Calculated properties

Crystal & System & Method & Remark & Result \\
\hline
gas-phase reaction GaMe2(iPr-amd) → GaMe2 + iPr-amd & iPr-amd: N,N'-diisopropylacetamidinato & a collision-limit estimate on PBE0-D3(BJ) & not checked against measurements & log10 of an upper bound on the high-pressure rate constant in s⁻¹ (200 °C) -24.2; log10 of an upper bound on the high-pressure rate constant in s⁻¹ (300 °C) -16.4; log10 of an upper bound on the high-pressure rate constant in s⁻¹ (400 °C) -11.0 \\
gas-phase reaction SnMe3(dmae) → SnMe3 + dmae & dmae: 2-dimethylaminoethoxo & a collision-limit estimate on r2SCAN-D4//PBE0-D3(BJ) & not checked against measurements & log10 of an upper bound on the high-pressure rate constant in s⁻¹ (200 °C) -13.6; log10 of an upper bound on the high-pressure rate constant in s⁻¹ (300 °C) -7.7; log10 of an upper bound on the high-pressure rate constant in s⁻¹ (400 °C) -3.6 \\
gas-phase reaction [Ti(SH)4]2 → 2 Ti(SH)4 & - & a collision-limit estimate on r2SCAN-D4//PBE0-D3(BJ) & not checked against measurements; at the collision or kT/h limit & log10 of an upper bound on the high-pressure rate constant in s⁻¹ (200 °C) 13.0; log10 of an upper bound on the high-pressure rate constant in s⁻¹ (300 °C) 13.1 \\
gas-phase reaction SbCl2(SH) → SbCl2 + SH & - & a collision-limit estimate on ωB97M(2)//PBE0-D3(BJ) & not checked against measurements & log10 of an upper bound on the high-pressure rate constant in s⁻¹ (200 °C) -10.7; log10 of an upper bound on the high-pressure rate constant in s⁻¹ (300 °C) -5.8; log10 of an upper bound on the high-pressure rate constant in s⁻¹ (400 °C) -2.4 \\
gas-phase reaction SiH3(NiPr2) → SiH3 + NiPr2 & - & a collision-limit estimate on r2SCAN-D4//PBE0-D3(BJ) & not checked against measurements & log10 of an upper bound on the high-pressure rate constant in s⁻¹ (200 °C) -17.5; log10 of an upper bound on the high-pressure rate constant in s⁻¹ (300 °C) -11.1; log10 of an upper bound on the high-pressure rate constant in s⁻¹ (400 °C) -6.7 \\
gas-phase reaction Sb(SH)3 → Sb(SH)2 + SH & - & a collision-limit estimate on PBE0-D3(BJ) & not checked against measurements & log10 of an upper bound on the high-pressure rate constant in s⁻¹ (200 °C) -10.1; log10 of an upper bound on the high-pressure rate constant in s⁻¹ (300 °C) -5.3; log10 of an upper bound on the high-pressure rate constant in s⁻¹ (400 °C) -1.9 \\
gas-phase reaction SiF3(NEt2) → SiF2(NEt2) + F & - & a collision-limit estimate on CCSD(T)//PBE0-D3(BJ) & not checked against measurements & log10 of an upper bound on the high-pressure rate constant in s⁻¹ (200 °C) -57.8; log10 of an upper bound on the high-pressure rate constant in s⁻¹ (300 °C) -44.7; log10 of an upper bound on the high-pressure rate constant in s⁻¹ (400 °C) -35.4 \\
gas-phase reaction S(NEt2)2 → S(NEt2) + NEt2 & - & a collision-limit estimate on ωB97M-V//PBE0-D3(BJ) & not checked against measurements & log10 of an upper bound on the high-pressure rate constant in s⁻¹ (200 °C) -1.1; log10 of an upper bound on the high-pressure rate constant in s⁻¹ (300 °C) 2.6; log10 of an upper bound on the high-pressure rate constant in s⁻¹ (400 °C) 5.2 \\
gas-phase reaction ZnCl(SMe) → ZnCl + SMe & - & a collision-limit estimate on ωB97M-V//PBE0-D3(BJ) & not checked against measurements & log10 of an upper bound on the high-pressure rate constant in s⁻¹ (200 °C) -17.5; log10 of an upper bound on the high-pressure rate constant in s⁻¹ (300 °C) -11.4; log10 of an upper bound on the high-pressure rate constant in s⁻¹ (400 °C) -7.1 \\
gas-phase reaction MoBr5 → MoBr4 + Br & - & a collision-limit estimate on CCSD(T)//PBE0-D3(BJ) & not checked against measurements & log10 of an upper bound on the high-pressure rate constant in s⁻¹ (200 °C) 2.5; log10 of an upper bound on the high-pressure rate constant in s⁻¹ (300 °C) 4.8; log10 of an upper bound on the high-pressure rate constant in s⁻¹ (400 °C) 6.4 \\
gas-phase reaction SbCl3(PMe3) → SbCl3 + PMe3 & - & a collision-limit estimate on CCSD(T)//PBE0-D3(BJ) & not checked against measurements; at the collision or kT/h limit & log10 of an upper bound on the high-pressure rate constant in s⁻¹ (300 °C) 13.1; log10 of an upper bound on the high-pressure rate constant in s⁻¹ (400 °C) 13.1 \\
gas-phase reaction TiFCl3 → TiFCl2 + Cl & - & a collision-limit estimate on r2SCAN-D4//PBE0-D3(BJ) & not checked against measurements & log10 of an upper bound on the high-pressure rate constant in s⁻¹ (200 °C) -27.8; log10 of an upper bound on the high-pressure rate constant in s⁻¹ (300 °C) -19.9; log10 of an upper bound on the high-pressure rate constant in s⁻¹ (400 °C) -14.4 \\
the gas-phase reaction Ru(C5Me5)2 → Ru(C5Me5) + C5Me5 & - & a collision-limit estimate on ωB97M(2)//PBE0-D3(BJ) & not checked against measurements; far from the other functionals & log10 of an upper bound on the high-pressure rate constant in s⁻¹ (200 °C) -47.0; log10 of an upper bound on the high-pressure rate constant in s⁻¹ (300 °C) -34.6; log10 of an upper bound on the high-pressure rate constant in s⁻¹ (400 °C) -25.9 \\
the gas-phase reaction Mo(MeCp)(CO)2(NO) → Mo(MeCp)(CO)(NO) + CO & - & a collision-limit estimate on CCSD(T)//PBE0-D3(BJ) & not checked against measurements & log10 of an upper bound on the high-pressure rate constant in s⁻¹ (200 °C) -4.4; log10 of an upper bound on the high-pressure rate constant in s⁻¹ (300 °C) -0.5; log10 of an upper bound on the high-pressure rate constant in s⁻¹ (400 °C) 2.2 \\
gas-phase reaction BCl3(py) → BCl3 + pyridine & py: pyridine & a collision-limit estimate on ωB97M(2)//PBE0-D3(BJ) & not checked against measurements & log10 of an upper bound on the high-pressure rate constant in s⁻¹ (200 °C) 5.9; log10 of an upper bound on the high-pressure rate constant in s⁻¹ (300 °C) 8.1; log10 of an upper bound on the high-pressure rate constant in s⁻¹ (400 °C) 9.6 \\
gas-phase reaction Mo(C2H4)(CO)5 → Mo(CO)5 + C2H4 & - & a collision-limit estimate on ωB97M(2)//PBE0-D3(BJ) & not checked against measurements & log10 of an upper bound on the high-pressure rate constant in s⁻¹ (200 °C) 4.0; log10 of an upper bound on the high-pressure rate constant in s⁻¹ (300 °C) 6.4; log10 of an upper bound on the high-pressure rate constant in s⁻¹ (400 °C) 8.1 \\